DFT results

hexagonal La₂Mg₆Zn₃ in P6̄2m
functional: r2SCAN
unscreened Drude plasma energy: 3.53 eV
lowest unscreened intraband plasma energy over electric-field directions: 2.83 eV
lowest bulk plasmon energy: 11.23 eV
−ε′/ε″ (633 nm): 0.67
percentage of solar radiation absorbed by an opaque slab: 31 %
VLT (10 nm film): 30 %

hexagonal SrAgZn in P6̄m2
functional: r2SCAN
unscreened Drude plasma energy: 5.68 eV
lowest unscreened intraband plasma energy over electric-field directions: 4.69 eV
lowest bulk plasmon energy: 4.41 eV
width of the transparent region above the plasmon frequency: 0.00 eV
−ε′/ε″ (633 nm): 1.1
percentage of solar radiation absorbed by an opaque slab: 27 %

monoclinic Sc₂Pd₄Au₃ in C2/m
functional: r2SCAN
unscreened Drude plasma energy: 3.92 eV
lowest unscreened intraband plasma energy over electric-field directions: 3.41 eV
lowest bulk plasmon energy: 9.69 eV
percentage of solar radiation absorbed by an opaque slab: 45 %
VLT (10 nm film): 22 %
spectral width of the indefinite-permittivity range: 0.00 eV

tetragonal Ca₃Pd₅Ga₂ in P4/mbm
functional: r2SCAN
unscreened Drude plasma energy: 4.69 eV
lowest unscreened intraband plasma energy over electric-field directions: 3.15 eV
lowest bulk plasmon energy: 9.35 eV
−ε′/ε″ (633 nm): 0.95
percentage of solar radiation absorbed by an opaque slab: 31 %
VLT (10 nm film): 43 %

tetragonal ScMg₃Ag₄ in P4/mmm
functional: r2SCAN
unscreened Drude plasma energy: 5.86 eV
lowest unscreened intraband plasma energy over electric-field directions: 5.73 eV
lowest bulk plasmon energy: 9.34 eV
−ε′/ε″ (633 nm): 0.53
percentage of solar radiation absorbed by an opaque slab: 28 %
VLT (10 nm film): 27 %

rhombohedral Sc₄Pt₂AgAu in R3̄m
functional: r2SCAN
unscreened Drude plasma energy: 4.80 eV
lowest unscreened intraband plasma energy over electric-field directions: 4.55 eV
lowest bulk plasmon energy: 11.84 eV
−ε′/ε″ (633 nm): 0.75
percentage of solar radiation absorbed by an opaque slab: 39 %
VLT (10 nm film): 61 %

BaSn4 in I4/mmm
functional: r2SCAN
unscreened Drude plasma energy: 5.72 eV
lowest unscreened intraband plasma energy over electric-field directions: 1.76 eV
lowest bulk plasmon energy: 11.25 eV
percentage of solar radiation absorbed by an opaque slab: 36 %
VLT (10 nm film): 19 %
spectral width of the indefinite-permittivity range: 0.69 eV

Ga4Al2Sn in P-1
functional: r2SCAN
unscreened Drude plasma energy: 9.10 eV
lowest unscreened intraband plasma energy over electric-field directions: 8.29 eV
lowest bulk plasmon energy: 14.11 eV
−ε′/ε″ (633 nm): 1.8
percentage of solar radiation absorbed by an opaque slab: 11 %
VLT (10 nm film): 8 %